Computed values

Experimentally, GeO (amorphous) has a refractive index of 1.78. With r2SCAN and r2SCAN+rVV10, we obtain for germanous oxide (Pca2_1) a n_a of 2.265, a refractive index n_b (E ∥ b) of 2.254 and a refractive index n_c (E ∥ c) of 2.274. Calculations on Ba2BiScO5 (Cmc2_1) with r²SCAN yield a n_a of 2.263, a refractive index n_b (E ∥ b) of 2.150 and a refractive index n_c (E ∥ c) of 2.071. With r²SCAN, we obtain for Zn2MoO4(SeO3) (P2_1) a refractive index n_b (E ∥ b) of 1.871, a refractive index with the optical electric field at polar angle 50° from the z-axis and azimuthal angle 180° from the x-axis of 1.890 and a refractive index with the optical electric field at polar angle 40° from the z-axis and azimuthal angle 0° from the x-axis of 1.904. Calculations on BaNiTeO6 (P312) with r²SCAN yield an ordinary refractive index of 2.313 and a refractive index n_c (E ∥ c) of 1.861.